DFT results

crystal  symmetry  case  theory  remark  result
MgIrGe  P4/nmm, #129  (100) facet, film thickness 8.2 Å  r²SCAN  -  mean nearest-neighbor separation 2.527 Å; geometric slab thickness excluding atomic radii 6.876 Å; shortest interatomic distance 2.401 Å
AcFBrI  R3m, #160  isolated sheet, layer count 1  r2SCAN+D3(BJ)  -  mean nearest-neighbor separation 2.928 Å; z<sub>max</sub> − z<sub>min</sub> of the atomic positions 4.262 Å; lattice parameter a 4.402 Å
V<sub>4</sub>W  R-3m, #166  (10-11) facet, film thickness 10.6 Å  r²SCAN  -  mean nearest-neighbor separation 2.443 Å; geometric slab thickness excluding atomic radii 9.504 Å; shortest interatomic distance 2.263 Å
IrBi2  C2/m  (001) surface, 17.5 Å film  GGA-PBEsol  -  mean nearest-neighbor separation 2.742 Å; geometric slab thickness excluding atomic radii 15.31 Å; shortest interatomic distance 2.681 Å
Pt<sub>2</sub>AgZn<sub>2</sub>  -  film with its surfaces parallel to the (100) planes, film thickness ~7 Å, plane indexed on the ordered lattice, Rh replacing the outermost Pt atoms  GGA-PBEsol  -  mean nearest-neighbor separation 2.581 Å; z<sub>max</sub> − z<sub>min</sub> of the atomic positions 6.087 Å; nearest-neighbour separation between a substitutional atom and the host film 2.526 Å
SrV2O6  C2/c  (001) surface, 8.4 Å film  r²SCAN  -  mean nearest-neighbor separation 1.781 Å; geometric slab thickness excluding atomic radii 7.759 Å; shortest interatomic distance 1.646 Å
sanguite (KCuCl<sub>3</sub>)  -  (001) facet, film thickness 8.6 Å  GGA-PBEsol  not the ground state  mean nearest-neighbor separation 2.351 Å; geometric slab thickness excluding atomic radii 8.540 Å; shortest interatomic distance 2.110 Å
SrMg2O3  Immm  (100) surface, 10.0 Å film  HSE  -  mean nearest-neighbor separation 2.062 Å; geometric slab thickness excluding atomic radii 8.591 Å; shortest interatomic distance 1.924 Å
Ca<sub>2</sub>Ta<sub>2</sub>O<sub>7</sub>  C2/m, #12  (110) facet, film thickness 16.3 Å  HSE  -  mean nearest-neighbor separation 1.931 Å; geometric slab thickness excluding atomic radii 15.36 Å; shortest interatomic distance 1.823 Å
Sc<sub>5</sub>HfN<sub>6</sub>  C2/m, #12  (010) facet, film thickness 4.7 Å  r²SCAN  -  mean nearest-neighbor separation 2.184 Å; geometric slab thickness excluding atomic radii 3.020 Å; shortest interatomic distance 2.169 Å
NiZnAl<sub>4</sub>  I4<sub>1</sub>/amd, #141  (110) facet, film thickness 10.2 Å  r²SCAN  -  mean nearest-neighbor separation 2.428 Å; geometric slab thickness excluding atomic radii 8.516 Å; shortest interatomic distance 2.372 Å
Mo<sub>2</sub>AsS<sub>2</sub>  P2<sub>1</sub>/m, #11  (110) facet, film thickness 11.2 Å  r²SCAN  -  mean nearest-neighbor separation 2.335 Å; geometric slab thickness excluding atomic radii 10.47 Å; shortest interatomic distance 2.193 Å
BaMgPdAl  R3m  (11-20) surface, 4.5 Å film  r²SCAN  -  mean nearest-neighbor separation 2.715 Å; geometric slab thickness excluding atomic radii 2.442 Å; shortest interatomic distance 2.405 Å
LuFe4Ge2  P42/mnm  (100) surface, 10.5 Å film  GGA-PBEsol  -  mean nearest-neighbor separation 2.373 Å; geometric slab thickness excluding atomic radii 10.27 Å; shortest interatomic distance 2.234 Å
ScNbGe  I4/mmm, #139  (001) facet, film thickness 7.4 Å  r²SCAN  -  mean nearest-neighbor separation 2.779 Å; geometric slab thickness excluding atomic radii 5.011 Å; shortest interatomic distance 2.754 Å
GdCd<sub>2</sub>  P6/mmm, #191  (11-20) facet, film thickness 9.8 Å  GGA-PBEsol  -  mean nearest-neighbor separation 2.987 Å; geometric slab thickness excluding atomic radii 7.596 Å; shortest interatomic distance 2.792 Å
Pb<sub>3</sub>Zn<sub>2</sub>S<sub>2</sub>Te<sub>3</sub>  Cm, #8  (010) facet, film thickness 6.1 Å  HSE  -  mean nearest-neighbor separation 2.557 Å; geometric slab thickness excluding atomic radii 4.915 Å; shortest interatomic distance 2.130 Å
HfZrS2Se2  Cm  sheet, 3 layers  HSE06+D3  -  mean nearest-neighbor separation 2.578 Å; z<sub>max</sub> − z<sub>min</sub> of the atomic positions 15.55 Å; average interlayer distance d 6.157 Å
DyCuOSe  P4/nmm, #129  (101) facet, film thickness 3.5 Å  GGA-PBEsol  not the ground state  mean nearest-neighbor separation 2.202 Å; geometric slab thickness excluding atomic radii 2.559 Å; shortest interatomic distance 2.115 Å
Te<sub>2</sub>As<sub>2</sub>S  R-3m, #166  isolated sheet, layer count 1  HSE06+D3  -  mean nearest-neighbor separation 2.735 Å; z<sub>max</sub> − z<sub>min</sub> of the atomic positions 6.346 Å; lattice parameter a 3.865 Å
Mg<sub>3</sub>La<sub>3</sub>Au<sub>2</sub>In  P-62m, #189  (10-10) facet, film thickness 13.1 Å  r²SCAN  -  mean nearest-neighbor separation 2.949 Å; geometric slab thickness excluding atomic radii 12.07 Å; shortest interatomic distance 2.763 Å
Ta5Ru3  P4/mmm  (110) surface, 4.5 Å film  r²SCAN  -  mean nearest-neighbor separation 2.545 Å; geometric slab thickness excluding atomic radii 2.164 Å; shortest interatomic distance 2.529 Å
Nb<sub>4</sub>CrN<sub>5</sub>  I4/m, #87  (001) facet, film thickness 4.3 Å  r²SCAN  -  mean nearest-neighbor separation 2.116 Å; geometric slab thickness excluding atomic radii 2.610 Å; shortest interatomic distance 2.104 Å
Pu<sub>2</sub>Pt  Pnma, #62  (001) facet, film thickness 9.2 Å  GGA-PBEsol  -  mean nearest-neighbor separation 2.850 Å; geometric slab thickness excluding atomic radii 7.558 Å; shortest interatomic distance 2.791 Å